First-principles data

Compound  Symmetry  Case  expt.  Method  Result
3R-silver indium oxide  -  -  -  r2SCAN+rVV10  mass density 7.26 g/cm3; formation energy ΔEcp relative to the most competing phases -22 meV per atom; E_coh 4.15 eV per atom
Ge2Ni5  P6_3cm  -  -  DFT (r2SCAN)  mass density 9.06 g/cm3; formation energy ΔEcp relative to the most competing phases 15 meV per atom; E_coh 4.67 eV per atom; total DOS at the Fermi energy 0.59 per eV per atom
FeLaSi  P4/nmm  -  -  DFT (PBEsol)  mass density 6.43 g/cm3; formation energy ΔEcp relative to the most competing phases -63 meV per atom; total DOS at the Fermi energy 0.94 per eV per atom
TiTaRu2  Fm-3m  -  -  DFT (r2SCAN)  mass density 11.87 g/cm3; formation energy ΔEcp relative to the most competing phases 29 meV per atom; E_coh 6.92 eV per atom; total DOS at the Fermi energy 0.78 per eV per atom
Sc3Ag4Al4  Immm  -  -  DFT (r2SCAN)  mass density 5.54 g/cm3; formation energy ΔEcp relative to the most competing phases 36 meV per atom; E_coh 3.79 eV per atom; total DOS at the Fermi energy 0.51 per eV per atom
GeSi7  P1  -  -  DFT (r2SCAN)  mass density 2.73 g/cm3; formation energy ΔEcp relative to the most competing phases 3 meV per atom; E_coh 4.57 eV per atom
LaMn4Si2  P4_2/mnm  ISPIN = 1  -  DFT (r2SCAN)  mass density 6.85 g/cm3; E_coh 3.68 eV per atom; total DOS at the Fermi energy 0.994 per eV per atom
Cl2Hf3Nd2O8  Pbcn  -  -  r2SCAN+rVV10  mass density 7.16 g/cm3; formation energy ΔEcp relative to the most competing phases 113 meV per atom
V2Ga5  P4/mbm  -  -  revTPSS  mass density 7.21 g/cm3; total DOS at the Fermi energy 0.54 per eV per atom
NbNiSi  Pnma  -  -  DFT (r2SCAN)  mass density 7.43 g/cm3; formation energy ΔEcp relative to the most competing phases -47 meV per atom; E_coh 6.01 eV per atom; total DOS at the Fermi energy 0.61 per eV per atom
AgCl5Na4  Immm  -  -  r2SCAN+rVV10  mass density 2.93 g/cm3; formation energy ΔEcp relative to the most competing phases 5 meV per atom; E_coh 3.27 eV per atom
As2Na2S6Sn  P-3  -  -  r2SCAN+rVV10  mass density 3.44 g/cm3; formation energy ΔEcp relative to the most competing phases 3 meV per atom; E_coh 3.41 eV per atom
Mo2NiB2  Immm  -  density = 8.4 g/cm³  DFT (r2SCAN)  mass density 8.85 g/cm3; formation energy ΔEcp relative to the most competing phases -24 meV per atom; E_coh 6.16 eV per atom; total DOS at the Fermi energy 0.35 per eV per atom
B2 CuZn  -  -  density = 8.32 g/cm³ (zhanghengite, calculated from X-ray cell)  DFT (r2SCAN)  mass density 8.61 g/cm3; E_coh 2.79 eV per atom; total DOS at the Fermi energy 0.232 per eV per atom
cubic Laves phase CaPt2  -  -  -  DFT (r2SCAN)  mass density 12.78 g/cm3; formation energy ΔEcp relative to the most competing phases -99 meV per atom; E_coh 5.50 eV per atom; total DOS at the Fermi energy 0.68 per eV per atom
GdCuBr  P-3m1  -  -  r2SCAN+rVV10  mass density 6.66 g/cm3; formation energy ΔEcp relative to the most competing phases 25 meV per atom; E_coh 4.35 eV per atom; total DOS at the Fermi energy 0.56 per eV per atom